DFT results

r²SCAN+SOC predicts that electrons as charge carriers in Ba₂YInSe₅ (space group Cmc2₁) has an absolute Seebeck coefficient S(T = 600 K) at doping level N = 1e+18 cm⁻³ of -433 μV K⁻¹, an absolute Seebeck coefficient S(T = 600 K) at doping level N = 1e+19 cm⁻³ of -244 μV K⁻¹ and an absolute Seebeck coefficient S(T = 600 K) at doping level N = 1e+20 cm⁻³ of -102 μV K⁻¹.